First-principles data

A surface Ir atom (bonded to 9 Ir, and to C of the adsorbate; 1.0 Å below the adsorbate-free surface's top heavy atom) beside intact adsorbed Mo(CO)6 on 0.25 ML O(fcc)/Ir(111)-(2×2) (areal coverage of 0.98 per square nanometer) was studied in r²SCAN ΔSCF on r²SCAN+rVV10 geometries (remark: its lab check passed, but had no case like this; partly dissociated, with a bond stretched by over 18%; at best metastable, as a reacted form is lower; a bond of the surface opens), where its Ir 4f7/2 core-level binding energy relative to EF (calibrated against one experimental peak) equals 61.20 eV, its binding energy offset of the iridium 4f7/2 photoemission peak from the substrate's own peak equals 0.39 eV, its ΔBE_initial(Ir 4f7/2) vs. substrate peak equals 0.02 eV and its Ir 4f7/2 XPS shift due to final-state effects, measured from the substrate's own peak equals 0.37 eV.